Q: What does DFT (r2SCAN) give for FeMgF6 in R-3, rhombohedral (+1.6% (0001) biaxial strain) (remark: doubtful: two programs disagree under PBEsol)?
A: The lattice parameter a is 5.110 Å and the lattice constant c is 13.12 Å.

Task: estimate the HISS result for Ti2ZnAl3 in R-3m.
Answer: calculated energy band gap 0.00 eV

Task: estimate the HSE06+BSE result for MgSiF6 in Fm-3m, cubic.
Answer: binding energy of the first direct exciton 2.144 eV and n at 589 nm including e–h interaction 1.390

Q: What does GAM give for NiNaO2 in P21/c, monoclinic (under +4.5% shear between [100] and [010])?
A: The magnetic moment per atom is 0.25 μB/atom.

Task: estimate the M08-HX result for Al3InAs4 in I-42m, tetragonal.
Answer: calculated direct band gap 3.980 eV

Task: estimate the DFT (PBEsol) result for AgLiGeO3 in P212121, orthorhombic.
Answer: V/N 12.4 Å3/atom

Q: What does DFT (LDA) give for Al3Cu2 in I4/mmm, tetragonal?
A: The density of states within about 0.2 eV of the Fermi energy is 0.338 states/eV per atom.

Task: estimate the AM05 result for Zn3Cd3S2Te4 in Cm, monoclinic (+1% (001) biaxial strain).
Answer: calculated direct band gap 0.183 eV